Computed values

| Crystal | Space group | Case | Method | Isotropic ¹³C hyperfine coupling a [MHz] | Axial ¹³C hyperfine coupling b (A∥ = a + 2b) [MHz] | Net spin on the atom (in its Voronoi cell) [electrons] |
|---|---|---|---|---|---|---|
| 4H-silicon carbide | P6$_3$mc | vacancy-boron pair ($\mathrm{Va_{C}}$–$\mathrm{B_{C}}$), 4H polytype, charge 0, spin 1/2, on the quasi-cubic site of C and the quasi-cubic site of C, about C1 symmetry, nucleus: C with 4 Si at 1.86 to 1.90 Å, 1.86 Å from the atom with the most spin | PBEsol on HSE06 geometries | 18.0 | 2.77 | 0.031 |